YInGa2Al2N6 in P1 / PBEsol / electron effective mass m* 0.23 mₑ
WMoTe4 in C2/m / LDA (remark: doubtful) / electron effective mass m* 0.47 mₑ
beta-GaSe in P63/mmc, sheet, 2 layers / PBE+D3(BJ) / electron effective mass m* 0.14 mₑ
Mg3Cd5Zn2S6Se4 in P1 / PBE / electron effective mass m* 0.15 mₑ
thortveitite-type indium pyrosilicate / PBEsol / electron effective mass m* 0.35 mₑ
rhombohedral dibismuth tritelluride in R-3m / LDA / electron effective mass m* 0.09 mₑ; vs lab value: electron mass 0.58 m_e (tetradymite, density-of-states)
Zr2Br3Cl5 in P1 / LDA (remark: doubtful) / electron effective mass m* 2.87 mₑ
In3GaSe4 in Cm / PBE+D3(BJ) / electron effective mass m* 0.07 mₑ
La2ScAlO6 in R-3 / PBEsol (remark: doubtful) / electron effective mass m* 2.36 mₑ
Bi3SbSe3Te3, sheet / revPBE / electron effective mass m* 0.11 mₑ
Hf3S5Se in Cm, sheet, 2-layer / rVV10 (remark: doubtful) / electron effective mass m* 0.42 mₑ
plumbous iodide in Cmce / rSCAN / electron effective mass m* 0.35 mₑ
Zn5HgS4Se2 in Cm / PBE / electron effective mass m* 0.12 mₑ
GeSnSi2O8 in P3 / PBEsol / electron effective mass m* 0.58 mₑ
MgInAlO4 in R3m / PBE / electron effective mass m* 0.31 mₑ
BiSbS2I2 in Pmn21 / PBE+D3(BJ) / electron effective mass m* 0.33 mₑ
Mg2Bi3SbO12 in Cmm2 / r²SCAN+D3(BJ) / electron effective mass m* 0.21 mₑ
Ta2Nb4O15 in Cm / r²SCAN (remark: doubtful) / electron effective mass m* 1.31 mₑ
Sn3SSe5 in Cm, sheet, 1 layer / PBE+D3(BJ) (remark: doubtful) / electron effective mass m* 0.33 mₑ
Sn2GeSiO8 in C2 / LAK / electron effective mass m* 0.47 mₑ
HfTiSn2O8 in Imm2 / PBE / electron effective mass m* 0.66 mₑ
HfSSe in C2/m, sheet, 3 layers / r²SCAN+rVV10 / electron effective mass m* 0.49 mₑ
Mo2S3Te in Cm, sheet, 1 monolayer / PBE+D3(BJ) / electron effective mass m* 0.63 mₑ
InGaScAlO6 in Cm / PBE / electron effective mass m* 0.33 mₑ